Simulation summary

amorphous InGaZnO4 of low density (4.75 g/cm³), In atom (neighbours O at 2.07, 2.09, 2.12, 2.17 and 2.28 Å; nearest metal Zn at 3.08 Å; 7.76 Å from the defect) at an O vacancy (charge +1; the missing O was bonded to 2 In, 1 Ga and 1 Zn; nearest metals Ga at 1.9 Å, Zn at 2.4 Å, In at 2.7 Å, In at 2.8 Å and Zn at 3.4 Å)
functional: DFT-r2SCAN
remark: a learned potential made the glass; this form is never the stable one in HSE06
atomic s spin population ρ_s in the PAW sphere: 0.002 electrons
p-projected spin density integrated over the atomic PAW sphere: 0.000 electrons
l = 2 spin population in the atom's PAW augmentation sphere: 0.000 electrons